DFT results

crystal; case; theory; remark; stable defect charge at EF − EV = 0, with EV that of Si [e]; thermodynamically stable charge state for EF at the Si CBM [e]
V_N near the Si4O5N2/Si(001) interface; at a depth of 0.1 Å in amorphous Si4O5N2 from interface 2, 3-fold coordinated by Si; hybrid DFT (HSE06); "one site in one model; shallow levels aren't counted; the defect moves or rebonds away from this site; includes a wider rearrangement of the stack"; 1; -1